First-principles data

With r2SCAN+rVV10, we obtain for melt-quenched amorphous Sn0.79In0.21O1.9 (remark: a learned potential made the glass; this method failed its lab check; its conductivities tend to be low) a 100 K thermal conductivity by the Allen-Feldman (AF) method of 0.437 W/m·K, a 150 K thermal conductivity by the Allen-Feldman (AF) method of 0.584 W/m·K, a 200 K thermal conductivity by the Allen-Feldman (AF) method of 0.687 W/m·K, a 250 K thermal conductivity by the Allen-Feldman (AF) method of 0.760 W/m·K, a 400 K thermal conductivity by the Allen-Feldman (AF) method of 0.875 W/m·K and a 500 K thermal conductivity by the Allen-Feldman (AF) method of 0.910 W/m·K. Calculations on amorphous Si–Zn–O (24 at.% Si, 14.1 at.% Zn and 62 at.% O) with r2SCAN+rVV10 (remark: a learned potential made the glass; this method failed its lab check; its conductivities tend to be low) yield a 600 K thermal conductivity by the Allen-Feldman (AF) method of 0.869 W/m·K. Calculations on amorphous Ge42Se29Te29 with r2SCAN+rVV10 (remark: a learned potential made the glass; this method failed its lab check; its conductivities tend to be low) yield a 600 K thermal conductivity by the Allen-Feldman (AF) method of 0.159 W/m·K. Calculations on melt-quenched amorphous Si0.8Na0.15Zn0.05O1.725 with r2SCAN+rVV10 (remark: a learned potential made the glass; this method failed its lab check; its conductivities tend to be low) yield a 100 K thermal conductivity by the Allen-Feldman (AF) method of 0.454 W/m·K, a 150 K thermal conductivity by the Allen-Feldman (AF) method of 0.618 W/m·K, a 200 K thermal conductivity by the Allen-Feldman (AF) method of 0.731 W/m·K, a 250 K thermal conductivity by the Allen-Feldman (AF) method of 0.812 W/m·K, a 400 K thermal conductivity by the Allen-Feldman (AF) method of 0.958 W/m·K and a 500 K thermal conductivity by the Allen-Feldman (AF) method of 1.01 W/m·K.